DFT (r2SCAN) run on tungsten molybdenum rhenium sulfide WMoReS₆, 2D form, uniaxial ΔL/L0 = +2.4% along the in-plane direction orthogonal to a shortest lattice vector finished: N(E) within ~0.2 eV of EF = 0.386 states/eV per atom, energy difference ΔE with respect to the unstrained lattice = 5.372 meV/atom, uniaxial membrane stress (negative in compression) = 2.487 N/m
DFT (PBEsol) run on beryllium mercury zinc telluride BeHgZn₂Te₄ (Pm), biaxial ε∥ = +1.5%, (001) plane finished: maximum distance from Hg to its first-shell neighbors = 2.788 Å, strain perpendicular to the (001) plane = -1.159 %
DFT (PBEsol) run on orthorhombic FeB₄, under 10 GPa pressure finished: maximum distance from Fe to its first-shell neighbors = 2.204 Å, relative change in volume ΔV/V0 = -3.253 %
MACE-MPA-0 (machine-learned potential) run on Mn-Pt-Ni compound MnPtNi₂ (Pmmm) finished: lowest optical phonon frequency at Γ (imaginary shown as negative) = 106.1 1/cm
r²SCAN+rVV10 run on cerussite (PbCO3) (Pnma) finished: electron effective mass m* = 0.61 m_0
DFT (PBEsol) run on Ti-Mo compound TiMo₃ (Cmmm), same cell size and shape as WMo₃ finished: N(E) within ~0.2 eV of EF = 0.872 states/eV per atom, Fermi-surface average of vF = 4.496 10⁵ m/s
PET-OMat-S (machine-learned potential) run on Co-Ni-Al compound CoNiAl₂ (R3m) finished: mean atomic volume = 12.8 Å³ per atom
DFT (PBEsol) run on rutile TiO₂ (P4₂/mnm), biaxial ε∥ = +0.75%, (001) plane (remark: doubtful) finished: lowest optical phonon frequency at Γ (imaginary shown as negative) = 84.03 1/cm